Computed values

1. orthorhombic Ag1 Cu2 F5 (space group No. 63): r²SCAN mean electron effective mass 4.60 m_e